{"formula": "In4Ga4As3Sb5", "sg": "Pmm2", "xc": "r2SCAN+D3(BJ)", "calculated energy separation between the highest filled and lowest empty states [eV]": 0.000}
{"formula": "Cu2CdSnTe4", "sg": "I-42m", "case": "S substituting for Te, 12.5% S", "xc": "revPBE0", "calculated energy separation between the highest filled and lowest empty states [eV]": 1.138}
{"formula": "MnAg2F6", "sg": "C2/m", "case": "oxygen substitutional on fluorine (site 2 of 2), doped with 5.56% oxygen", "xc": "HSE", "calculated energy separation between the highest filled and lowest empty states [eV]": 1.511, "total magnetization of the cell [Bohr magnetons]": 8, "maximum atom-resolved spin moment [Bohr magnetons]": 2.954}
{"formula": "ordered InAs0.875Sb0.125", "sg": "R3", "case": "silicon substitutional on arsenic (site 3 of 3), substitution level 1/14", "xc": "HSE", "calculated energy separation between the highest filled and lowest empty states [eV]": 0.000}
{"formula": "PdSrF5", "sg": "C2/c", "case": "iridium substitutional on palladium, substitution level 1/4", "xc": "LDA", "calculated energy separation between the highest filled and lowest empty states [eV]": 0.000}
{"formula": "thortveitite-type In2Si2O7", "case": "vanadium substitutional on indium, substitution level 1/6", "xc": "r²SCAN", "calculated energy separation between the highest filled and lowest empty states [eV]": 1.027}
{"formula": "MnS2", "case": "neutral manganese vacancy in a sheet, supercell of 36 atoms", "xc": "HISS", "calculated energy separation between the highest filled and lowest empty states [eV]": 0.000, "total magnetization of the cell [Bohr magnetons]": 29, "maximum atom-resolved spin moment [Bohr magnetons]": 3.627}
{"formula": "LaGaSe2", "sg": "C2", "case": "neutral Ga vacancy, 32-atom cell", "xc": "LDA", "calculated energy separation between the highest filled and lowest empty states [eV]": 0.000}
{"formula": "In2CdSiAs4", "sg": "I-42m", "case": "neutral indium antisite on the silicon site, supercell of 32 atoms", "xc": "SG4", "calculated energy separation between the highest filled and lowest empty states [eV]": 0.000}
{"formula": "Cu3K2Ge5O14", "sg": "P-1", "case": "indium substitutional on germanium (site 3 of 3), substitution level 1/5", "xc": "HSE", "calculated energy separation between the highest filled and lowest empty states [eV]": 0.930, "total magnetization of the cell [Bohr magnetons]": 2, "maximum atom-resolved spin moment [Bohr magnetons]": 0.754}
{"formula": "Rb2OsF2Br4", "sg": "C2/m", "case": "V substituting for Os, 1 in 4", "xc": "HSE", "calculated energy separation between the highest filled and lowest empty states [eV]": 1.659, "total magnetization of the cell [Bohr magnetons]": 7, "maximum atom-resolved spin moment [Bohr magnetons]": 1.193}
{"formula": "ordered MgSn0.5Ge0.5N2", "sg": "Pmn21", "case": "gold substitutional on magnesium, substitution level 1/8", "xc": "HSE", "calculated energy separation between the highest filled and lowest empty states [eV]": 1.123, "total magnetization of the cell [Bohr magnetons]": 1, "maximum atom-resolved spin moment [Bohr magnetons]": 0.333}